According to r²SCAN, Co2BeAl (Fm-3m) has a net spin moment of 0.0 μB per atom.
According to r²SCAN, InAlSiS4 (I222) has a net spin moment of 0.0 μB per atom.